DFT results

When one impact of a neutral 25 eV He atom on bare W(100) (incident along the normal, on a line that passes 1.29 Å from W at the top and 1.64 Å from W at the top, slab at 0 K, depths below the host's highest atom, negative above it) is calculated with r2SCAN molecular dynamics (remark: one trajectory, not a mean), the change in potential energy ΔU at t = 12.5 fs is 10.51 eV, the change in potential energy ΔU at t = 15.2 fs is 13.10 eV, the change in potential energy ΔU at t = 27.4 fs is 9.73 eV, the change in potential energy ΔU at t = 37.4 fs is 18.21 eV, the change in potential energy ΔU at t = 38.9 fs is 10.81 eV and the change in potential energy ΔU at t = 50 fs is 13.37 eV. We ran r2SCAN molecular dynamics on one impact of a neutral 15 eV Ar atom on Cl-passivated 2×1 Si(100) surface with each dimer atom capped by a single Cl (incident along the normal, aimed at a point 0.1 Å from the highest Si atom, on a line that passes 0.75 Å from Cl 1.9 Å above the top and 0.10 Å from Si at the top, slab at 0 K, depths below the host's highest atom, negative above it) (remark: one trajectory, not a mean) and found that its change in potential energy ΔU at t = 1.3 fs is -0.01 eV, its change in potential energy ΔU at t = 8.9 fs is 0.07 eV, its change in potential energy ΔU at t = 16.6 fs is 1.00 eV, its change in potential energy ΔU at t = 25.1 fs is 5.33 eV, its change in potential energy ΔU at t = 29.3 fs is 6.93 eV and its change in potential energy ΔU at t = 38.8 fs is 3.63 eV. When one impact of a neutral 14.3 eV Xe atom on pristine platinum (111) surface (polar angle of incidence 45°, impact parameters of 1.09 Å and 1.00 Å with respect to two first-layer Pt atoms, surface temperature 0 K, depth counted downward from the top host atom) is calculated with r2SCAN molecular dynamics (remark: one trajectory, not a mean), the change in potential energy ΔU at t = 317.7 fs is 2.24 eV. We ran r2SCAN molecular dynamics on the recoil ejection of GeH from the surface of hydrogen-terminated Si0.5Ge0.5 (100) in the 2×1 reconstruction with singly capped dimer atoms (kick along the outward normal to the group GeH as a whole, which has 1 Ge-Ge and 2 Ge-Si bonds to the surface and whose Ge lies 1.46 Å below the highest atom, 1.22 nm² cell at 0 K, one trajectory after a recoil of 9.53 eV) and found that its change in potential energy ΔU at t = 10.32 fs is 0.83 eV, its change in potential energy ΔU at t = 21.69 fs is 2.57 eV, its change in potential energy ΔU at t = 35.46 fs is 4.43 eV, its change in potential energy ΔU at t = 50.18 fs is 4.68 eV, its change in potential energy ΔU at t = 68.05 fs is 5.55 eV and its change in potential energy ΔU at t = 88.24 fs is 5.91 eV. We ran r2SCAN molecular dynamics on the recoil ejection of HfF from the surface of fluorinated monoclinic HfO2(001), with 7.6 bridging F per nm² (kick along the outward normal to the group HfF as a whole with ligands that it shared with its neighbours, which has 4 Hf-O, 1 Hf-F and 1 F-Hf bonds to the surface and whose Hf lies 1.13 Å below the highest atom, 1.06 nm² cell at 0 K, one trajectory after a recoil of 14.26 eV) (remark: may be off, as the trajectory didn't conserve energy well) and found that its change in potential energy ΔU at t = 15.18 fs is 1.94 eV, its change in potential energy ΔU at t = 31.57 fs is 3.94 eV, its change in potential energy ΔU at t = 49.51 fs is 5.93 eV, its change in potential energy ΔU at t = 69.26 fs is 8.45 eV, its change in potential energy ΔU at t = 98.45 fs is 9.51 eV and its change in potential energy ΔU at t = 137.65 fs is 9.58 eV. When the recoil ejection of HCl from the surface of α-cristobalite SiO2(101) with 4.9 single silanols per nm², then modified (added HCl: 3.7 per nm²) (kick along the outward normal to the group HCl as a whole, which has no covalent bonds to the surface and whose Cl is outermost, 1.63 nm² cell at 0 K, one trajectory after a recoil of 0.7592 eV) is calculated with r2SCAN molecular dynamics, the change in potential energy ΔU at t = 26.8 fs is 0.08 eV, the change in potential energy ΔU at t = 55.3 fs is 0.21 eV, the change in potential energy ΔU at t = 86.8 fs is 0.31 eV, the change in potential energy ΔU at t = 124.3 fs is 0.38 eV, the change in potential energy ΔU at t = 169.3 fs is 0.42 eV and the change in potential energy ΔU at t = 221.8 fs is 0.44 eV. We ran r2SCAN molecular dynamics on one impact of a neutral 5 eV Ar atom on graphite (0001) (polar angle of incidence 60°, impact parameters of 1.80 Å and 0.95 Å with respect to two first-layer C atoms, surface temperature 0 K, depth counted downward from the top host atom) (remark: the total energy wasn't well conserved; one trajectory, not a mean) and found that its change in potential energy ΔU at t = 72.8 fs is 1.01 eV, its change in potential energy ΔU at t = 88.4 fs is 0.85 eV, its change in potential energy ΔU at t = 104 fs is 0.75 eV, its change in potential energy ΔU at t = 119.6 fs is 0.61 eV, its change in potential energy ΔU at t = 150.7 fs is 0.55 eV and its change in potential energy ΔU at t = 166.3 fs is 0.48 eV. When the recoil ejection of Cl from the surface of initially bare Mo(110), then modified (added Cl: 3.6 per nm²) (kick along the outward normal to the Cl atom, which has 3 Cl-Mo bonds to the surface and is outermost, 0.84 nm² cell at 0 K, one trajectory after a recoil of 4.735 eV) is calculated with r2SCAN molecular dynamics, the change in potential energy ΔU at t = 10.29 fs is 0.62 eV, the change in potential energy ΔU at t = 22.45 fs is 1.67 eV, the change in potential energy ΔU at t = 36.83 fs is 2.56 eV, the change in potential energy ΔU at t = 51.08 fs is 3.13 eV, the change in potential energy ΔU at t = 71.48 fs is 3.59 eV and the change in potential energy ΔU at t = 95.55 fs is 3.85 eV.